First-principles data

A palladium interstitial (Pd_i) in romarchite (SnO) was studied in DD-RSH-CAM (remark: a lower state may be missing; a further charge may be stable; this method missed its lab check), where its only stable charge equals 0.00 e.

A bismuth substitutional on arsenic (BiAs) in CuAu-I Ga0.5Al0.5As (an ordered alloy) was studied in r2SCAN with HSE06 band edges, where its only stable charge equals 0.00 e.